{"compound": "RbBa3Te3Br", "space_group": "P4/mmm", "method": "r2SCAN+rVV10", "cell volume per atom [Å3/atom]": 43}
{"compound": "Ag8GeS6", "space_group": "Pna21", "system": "interstitial H", "method": "a hydrogen-like model (on r2SCAN's band mass)", "remark": "a hydrogen-like estimate", "depth of the donor charge transition level from the CBM [eV]": 0.01, "min(ET − EV, EC − ET) for the deepest defect level [eV]": 0.01}
{"compound": "KNbF6 (potassium hexafluoroniobate(V))", "space_group": "Fm-3m, cubic", "method": "DFT (PBEsol)", "calculated lowest direct bandgap [eV]": 5.76}
{"compound": "rhombohedral ferric sulphate", "method": "hybrid DFT (HSE06)", "calculated lowest direct bandgap [eV]": 3.80}
{"compound": "Ba3In2O6", "space_group": "I4/mmm", "method": "DFT (r2SCAN)", "net spin moment [μ_B/atom]": 0.0}
{"compound": "Ti3Ru2Pb2", "space_group": "I4/mmm", "method": "DFT (r2SCAN)", "cell volume per atom [Å3/atom]": 19}
{"compound": "PbB2O4", "space_group": "Ama2", "experiment": "PbB2O4 (phase not stated): density 5.6 g/cm³ (293 K)", "method": "DFT (r2SCAN)", "ρ [g/cm³]": 6.99, "energy relative to the most stable decomposition products [meV atom⁻¹]": 91, "atomisation energy per atom [eV atom⁻¹]": 5.97}
{"compound": "Gd25Mo3O48", "space_group": "R-3, rhombohedral", "method": "DFT (r2SCAN)", "ρ [g/cm³]": 7.68, "energy relative to the most stable decomposition products [meV atom⁻¹]": 26, "atomisation energy per atom [eV atom⁻¹]": 6.76, "N(EF) [per eV per atom]": 0.38}
{"compound": "Be4SeS3", "space_group": "Pmn21, orthorhombic", "system": "(210) slab", "method": "DFT (r2SCAN)", "surface energy γ [J m⁻²]": 0.6}
{"compound": "MgBr4Cl5", "space_group": "P1, triclinic", "method": "hybrid DFT (HSE06)", "calculated lowest direct bandgap [eV]": 2.46}
{"compound": "Hf4Pd7Zn4", "space_group": "P-43m, cubic", "method": "DFT (r2SCAN)", "bulk modulus B [GPa]": 151}
{"compound": "HgNbS2", "space_group": "P63/mmc, hexagonal", "method": "r2SCAN+rVV10", "ρ [g/cm³]": 7.12, "energy relative to the most stable decomposition products [meV atom⁻¹]": 21, "atomisation energy per atom [eV atom⁻¹]": 4.34, "N(EF) [per eV per atom]": 0.53}
{"compound": "Cs3Ga2BTe2S4", "space_group": "C2/c, monoclinic", "method": "r2SCAN+rVV10", "calculated lowest direct bandgap [eV]": 2.44}
{"compound": "SrLaCuS3", "space_group": "Pnma", "system": "(111) surface", "method": "DFT (r2SCAN)", "surface energy γ [J m⁻²]": 0.7}
{"compound": "AsO2", "space_group": "Pnma", "method": "r2SCAN+rVV10", "net spin moment [μ_B/atom]": 0.0}
{"compound": "Cu3Ta4O12", "space_group": "R3c, rhombohedral", "method": "DFT (r2SCAN)", "cell volume per atom [Å3/atom]": 11}
{"compound": "NbMn6FeAs2", "space_group": "P4mm, tetragonal", "system": "(001) slab, slab: large", "method": "DFT (r2SCAN)", "H adsorption energy (r2SCAN) [eV]": -0.21, "S adsorption energy (r2SCAN) [eV]": -1.23, "r2SCAN adsorption energy of H relative to that of S [eV]": 1.01}
{"compound": "Cr2P4O13", "space_group": "P21/c", "method": "r2SCAN+U", "remark": "the magnetic order is undecided", "net spin moment [μ_B/atom]": 0.2}
{"compound": "Li3TaSe4", "space_group": "I-42m", "method": "r2SCAN+rVV10", "heat of formation [eV atom⁻¹]": -1.1}
{"compound": "Th3Ni3Sb4", "space_group": "R3m", "method": "DFT (r2SCAN)", "cell volume per atom [Å3/atom]": 26}
{"compound": "Cr2Ge3O12", "space_group": "P21/c, monoclinic", "method": "hybrid DFT (HSE06)", "calculated lowest direct bandgap [eV]": 1.93, "calculated band-gap energy (incl. SOC) [eV]": 1.58}
{"compound": "Mg3Te2I2", "space_group": "R-3m, rhombohedral", "method": "DFT (r2SCAN)", "heat of formation [eV atom⁻¹]": -1.1}
{"compound": "pilsenite (Bi4Te3)", "space_group": "R-3m", "method": "r2SCAN+D4", "bulk modulus B [GPa]": 34}
{"compound": "Cd2Sn2SbAs3", "space_group": "C2", "system": "neutral Cd vacancy", "method": "r2SCAN+rVV10", "vacancy-induced Δμ_tot [Bohr magnetons]": 0.00}
{"compound": "PdAl4F15", "space_group": "C2, monoclinic", "method": "DFT (r2SCAN)", "remark": "the magnetic order is undecided", "maximum local moment m_max [Bohr magnetons]": 0.64, "saturation magnetization [T]": 0.05, "FM stabilisation energy against the most favourable competing order [meV per magnetic atom]": 0.0}
{"compound": "CaW6O12", "space_group": "R-3, rhombohedral", "system": "(21-31) slab", "method": "DFT (r2SCAN)", "remark": "perhaps lowered by a distortion", "surface energy γ [J m⁻²]": 1.4}
{"compound": "Ta2FeAl3", "space_group": "R-3m, rhombohedral", "method": "r2SCAN, from the Fermi surface", "average plasma frequency [eV]": 3.47}
{"compound": "Ta2NbCo3Si3", "space_group": "Pnma, orthorhombic", "method": "DFT (r2SCAN)", "bulk modulus B [GPa]": 247}
{"compound": "CsK5Mg6F18", "space_group": "C2/m", "method": "r2SCAN+rVV10", "cell volume per atom [Å3/atom]": 13}
{"compound": "K2PdSi5S12", "space_group": "C2/m", "system": "(100) surface", "method": "DFT (r2SCAN)", "E_vac − E_VBM [eV]": 5.2}
{"compound": "Hf4AsN4Te", "space_group": "P-1, triclinic", "method": "HSEsol", "heat of formation [eV atom⁻¹]": -1.6}
{"compound": "GaTi2VO8", "space_group": "Pmma, orthorhombic", "method": "r2SCAN+rVV10", "heat of formation [eV atom⁻¹]": -2.8}